Calculated properties

LaMgPd₂Zn in I4̄m2, neutral V_Mg defect, periodic cell with 25 atoms
functional: r²SCAN
mean outward NN displacement Δr around the defect: -0.060 Å
displacement d_max of the most displaced host atom: 0.101 Å

MgSc2InN in P4/mmm, neutral In-on-Sc antisite, 30-atom cell
functional: r²SCAN
mean outward NN displacement Δr around the defect: 0.110 Å
displacement d_max of the most displaced host atom: 0.110 Å

CoNi₆Sb in P4/mmm, neutral Ni_Co defect, periodic cell with 32 atoms
functional: GGA-PBEsol
mean outward NN displacement Δr around the defect: 0.008 Å
displacement d_max of the most displaced host atom: 0.012 Å

Sb₂SiZr₆ in P31m, neutral Sb_Zr defect (11-fold site), periodic cell with 27 atoms
functional: r²SCAN
mean outward NN displacement Δr around the defect: 0.016 Å
displacement d_max of the most displaced host atom: 0.316 Å